{"formula": "CoAl5Te3O18", "sg": "C2/m, No. 12", "xc": "r2SCAN", "energy of formation [eV/atom]": -2.18}
{"formula": "Sc2Nb2AlC3", "sg": "P63/mmc", "xc": "PBEsol", "energy of formation [eV/atom]": -0.65}
{"formula": "CaYOs4 intermetallic", "sg": "P63mc, No. 186", "xc": "PBEsol", "energy of formation [eV/atom]": -0.08}
{"formula": "Hg2MoO4", "sg": "Pc", "xc": "HSE06", "energy of formation [eV/atom]": -1.19}
{"formula": "Ti3Si (titanium silicide)", "sg": "I-4, No. 82", "xc": "r2SCAN", "energy of formation [eV/atom]": -0.51}
{"formula": "KMgI3 (potassium magnesium iodide)", "sg": "Pnma, No. 62", "xc": "r²SCAN+rVV10", "energy of formation [eV/atom]": -1.41}
{"formula": "Co11Si28 (cobalt silicide)", "sg": "R-3m, No. 166", "xc": "r2SCAN", "energy of formation [eV/atom]": -0.32}
{"formula": "TmYO2Cl2", "sg": "P3m1, No. 156", "xc": "r²SCAN+D4", "energy of formation [eV/atom]": -3.53}
{"formula": "NaAgGeS3", "sg": "Cc, No. 9", "xc": "r2SCAN", "energy of formation [eV/atom]": -0.63}
{"formula": "HfZrRh2Sb2 (hafnium zirconium rhodium antimonide)", "sg": "P-4m2, No. 115", "xc": "r2SCAN", "energy of formation [eV/atom]": -1.10}
{"formula": "Sc3TiTa2 intermetallic", "sg": "P4mm, No. 99", "xc": "r2SCAN", "energy of formation [eV/atom]": 0.11}
{"formula": "WO3", "sg": "I41md", "xc": "r²SCAN+U", "energy of formation [eV/atom]": -2.16, "experiment": "WO3 (P21/c): formation enthalpy = -201.45 kcal/mol (298 K, yellow form)"}
{"formula": "Rh4Pd5Ge (rhodium palladium germanide)", "sg": "P4/m, No. 83", "xc": "r2SCAN", "energy of formation [eV/atom]": -0.05}
{"formula": "Li2HgSiO4", "sg": "I-42m, No. 121", "xc": "r2SCAN", "energy of formation [eV/atom]": -2.13}
{"formula": "NiPtO3 (nickel platinum oxide)", "sg": "P21/c, No. 14", "xc": "r²SCAN+U", "energy of formation [eV/atom]": -0.89}
{"formula": "AlTa3N4 (aluminum tantalum nitride)", "sg": "Pm-3m, No. 221", "xc": "r2SCAN", "energy of formation [eV/atom]": -0.86}
{"formula": "Sn5O6 (tin oxide)", "sg": "P21/c, No. 14", "xc": "HSE06+D3", "energy of formation [eV/atom]": -1.42}
{"formula": "Ag2HgCd2 intermetallic", "sg": "I4/mmm, No. 139", "xc": "r²SCAN+rVV10", "energy of formation [eV/atom]": 0.00}
{"formula": "Ti2MoC2N", "sg": "R-3m", "xc": "r2SCAN", "energy of formation [eV/atom]": -1.06}
{"formula": "ruthenium tetraphosphide", "sg": "P41212, No. 92", "xc": "r2SCAN", "energy of formation [eV/atom]": -0.51}
{"formula": "Li2UON2", "sg": "P4/mmm, No. 123", "xc": "r2SCAN", "energy of formation [eV/atom]": -1.55}
{"formula": "YTiNbO6 (yttrium titanium niobium oxide)", "sg": "P21/c, No. 14", "xc": "r2SCAN", "energy of formation [eV/atom]": -3.41}
{"formula": "KSnSb", "sg": "P63mc", "xc": "r²SCAN+rVV10", "energy of formation [eV/atom]": -0.43}
{"formula": "Mg2SnTe4 (magnesium tin telluride)", "sg": "I-4, No. 82", "xc": "r²SCAN+rVV10", "energy of formation [eV/atom]": -0.63}